DFT results

Within r2SCAN, interstitial Cl in InAlP2 [P-4m2] is found to have a Bader charge of the Cl atom in charge state +1 of -0.73 e, a Bader charge of the Cl atom in charge state 0 of -0.83 e and a Bader charge of the Cl atom in charge state -1 of -0.92 e.